| Crystal | Functional | Remark | Energy at the lower step edge relative to the terrace [eV] |
|---|---|---|---|
| Al/Al(111), single adatom at an A-type step with alternating Al and Si edge atoms | PBEsol | the adatom is metastable, as it's lower once it enters or rearranges the surface; the added element's arrangement is assumed | -0.648 |